Simulation summary

Within HSEsol, tetragonal Mg2CdH6 (#136) is found to have a calculated least direct gap of 4.10 eV, a calculated band gap with spin-orbit coupling of 3.30 eV, a density of 2.94 g/cm³ and an energy above competing phases of 100 meV/atom.
rhombohedral Ca2Zn2As2S (#166) was studied in r2SCAN+rVV10, where its shear modulus equals 42 GPa and its Young's modulus equals 105 GPa.